Simulation summary

According to ωB97M-V/SMD//B3LYP-D4, OH⁻ attack on a Si(CH₃)₃-NHSiH₃ cluster representing SiCN with Si–N bond rupture in aqueous medium (extra explicit waters: 3, etchant: 1 M, mechanism: associative) (remark: this method missed its lab check; the change with temperature is unreliable; ωB97M-V's Si-N barriers are far below those from measured etch rates) has a Gibbs free energy of activation ΔG‡ at 80 °C for the greatest climb from the reactants or any previously reached minimum of 104.0 kJ/mol and a log10 of the Eyring rate constant per bond (s⁻¹) at 80 °C and 1 M etchant of -2.5.
According to ωB97M-V/SMD//B3LYP-D4, the aqueous cleavage of the B-N bond of B(NH2)(OH)-NHB(NH2)2 (a cluster model of boron nitride) by HF with H3O⁺ (associative mechanism, 3 additional explicit waters, preformed etchant complex at 1 mol/L) (remark: this method missed its lab check; the change with temperature is unreliable; probably overstates the barrier, as another protonated group would leave first; rough, as its top isn't a saddle) has a Gibbs free energy of activation ΔG‡ at 80 °C for the greatest climb from the reactants or any previously reached minimum of 70.3 kJ/mol and a log10 of the pseudo-first-order Eyring rate constant per bond in s⁻¹ at 80 °C and 1 mol/L preassociated etchant of 2.5.
At the ωB97M-V/SMD//B3LYP-D4 level, Si–O bond cleavage in SiF₃-OSiF₃ (a cluster model of SiO₂) by HF together with H₃O⁺ in aqueous solution (associative mechanism, 3 additional explicit waters, preformed etchant complex at 1 mol/L) (remark: this method missed its lab check; the change with temperature is unreliable; rough, as its top isn't a saddle) shows a Gibbs free energy of activation ΔG‡ at 80 °C for the greatest climb from the reactants or any previously reached minimum of 42.4 kJ/mol and a log10 of the pseudo-first-order Eyring rate constant per bond in s⁻¹ at 80 °C and 1 mol/L preassociated etchant of 6.6.
According to ωB97M-V/SMD//B3LYP-D4, the wet-etch step in which aqueous HF cleaves the Si-H bond on silicon (modeled as the cluster SiH₂(SiH₃)-H) (microsolvated by 3 additional H2O, c(etchant) = 1 mol/L, direct path without an adduct) (remark: this method missed its lab check; the change with temperature is unreliable) has a Gibbs free energy of activation ΔG‡ at 80 °C for the greatest climb from the reactants or any previously reached minimum of 98.4 kJ/mol and a log10 of the Eyring rate constant per bond (s⁻¹) at 80 °C and 1 M etchant of -1.7.